Calculated properties

When a Hf atom (bonded to 5 O at 2.02 to 2.44 Å and 1 Hf at 3.73 Å; 2.1 Å from the defect's centre; 1.5 Å into the monoclinic HfO2 from the interface) at an O vacancy (charge -2; 1.8 Å into the monoclinic HfO2 from the interface) in a stack of m-phase HfO₂(001) on an amorphous SiO₂ layer is calculated with HSE06 ΔSCF (remark: atoms' shifts narrowly missed their lab check; one small model of the interface; the frozen core made Hf's shifts 21% too large in test molecules), the shift in the hafnium 4f binding energy from its average in the interior of the monoclinic HfO₂ in the structure without the defect is -1.73 eV.
When an O atom (bonded to 3 In and 1 Zn; 3.79 Å from the defect) at interstitial H (charge -1; as H on metal; nearest metals Ga at 1.6 Å, Zn at 1.8 Å, Ga at 2.9 Å, In at 3.0 Å and Ga at 3.2 Å) in InGaZnO₄ in the amorphous phase is calculated with r²SCAN (remark: not checked against measurements; a learned potential made the glass; usually not the lowest form at this charge; without the cell's charged background, about 0.2 eV higher per unit of positive charge; with the core hole its sign may differ), the initial-state ΔBE(O 1s) vs. the O mean in the defect-free film is 0.23 eV and the initial-state O 1s core-level binding energy shift relative to the same atom in the defect-free structure is -0.04 eV.
We ran HSE06-D3(BJ)//r²SCAN+rVV10 on the reaction As (adatom) + Si (top layer) → As (top layer) + Si (adatom) (incorporation of an adatom) on clean Si(001)-(2×1) surface, ε_xx = ε_yy = +3.0% (2.51 nm² cell) (remark: not checked against measurements; a bare dimer is flat rather than buckled in some state; on this stretched face a flat dimer may be lower) and found that its E_inc (negative = favorable) is -0.30 eV.
When a substitutional Mo dopant (MoRu) in hcp Ru is calculated with RPBE (remark: the same calculation in PBEsol missed its lab check), the V_rel is 1.9 Å³, the strain derivative of the formation energy under tensile biaxial strain in the (001) plane is -45 meV/% and the strain derivative of the defect formation energy under uniaxial tension along [100] is -17 meV/%.
We ran ωB97M-V//ωB97X-D3(BJ) on the gas-phase ion-pair formation e⁻ + SbHMe → SbMe⁺ + H⁻ + e⁻ (remark: not checked against measurements) and found that its thermodynamic energy threshold E_thr at 0 K is 9.75 eV.
We ran r²SCAN+rVV10 on an unsupported 5-cation-layer ZrO₂ (111) slab cleaved from the monoclinic P21/c phase (with 1 × (O replaced by 2 F) on each face per 49 Å² cell) (remark: not checked against measurements) and found that its average metal–oxygen bond distance for surface O bonded to 3 cations is 2.17 Å, its average Bader charge on surface O atoms bonded to 3 cations is -1.33 e, its average metal–oxygen bond distance for surface O bonded to 4 cations is 2.20 Å and its average Bader charge on surface O atoms bonded to 4 cations is -1.36 e.
When *CH₃OH → *CH₂OH + *H on Ir(111) predosed with fluorine to 13.6 atoms nm⁻² (1.03 nm² cell) is calculated with optB88-vdW//rev-vdW-DF2 (remark: not checked against measurements), the reaction energy for separately adsorbed reactants and products is 0.12 eV.
When an O atom (bonded to 3 In and 1 Zn; 2.54 Å from the defect) at an O vacancy holding two H (charge +2; as one H on metal and a hydroxyl; the missing O was bonded to 3 In; nearest metals In at 1.8 Å, In at 2.5 Å, In at 2.7 Å, Zn at 3.3 Å and In at 3.5 Å) in amorphous oxide with a metal composition of In:Ga:Zn = 3:1:1 is calculated with r²SCAN (remark: not checked against measurements; a learned potential made the glass; without the cell's charged background, about 0.2 eV higher per unit of positive charge; with the core hole its sign may differ), the initial-state ΔBE(O 1s) vs. the O mean in the defect-free film is -0.17 eV and the initial-state O 1s core-level binding energy shift relative to the same atom in the defect-free structure is 0.24 eV.